HISS run on ZnCo (Pm-3m) finished: computed band gap Eg = 0.0 eV
DFT-PBEsol run on SnSi3 (R3m) (remark: doubtful: the gap is so narrow that the bands may be crossed or inverted) finished: computed band gap Eg = 0.1 eV
DFT (LDA) run on PbSiO3 (Pm-3m) finished: computed band gap Eg = 1.8 eV
DFT-r2SCAN run on SrCaC4N4S4 (C2) finished: computed band gap Eg = 4.0 eV
DFT-r2SCAN run on AlNiNb (F-43m) (remark: doubtful: the gap is so narrow that the bands may be crossed or inverted) finished: computed band gap Eg = 0.1 eV
HSEsol run on Au4Sc (C2/m) finished: computed band gap Eg = 0.0 eV
DFT-PBEsol run on MgIn8 (I4/mmm) finished: computed band gap Eg = 0.0 eV
DFT-PBEsol run on Al4Pd3Ir (P4/mmm) finished: computed band gap Eg = 0.0 eV
HISS run on TiZrGeSi3 (C2) finished: computed band gap Eg = 0.0 eV
DD-RSH-CAM run on HfTi2S6 (P-31m) finished: computed band gap Eg = 1.1 eV
RS-DDH run on SiGeS4 (I4_1/a) finished: computed band gap Eg = 2.6 eV
GW (G0W0@r²SCAN) run on TiNBr (titanium nitride bromide) (R-3m) finished: computed band gap Eg = 1.6 eV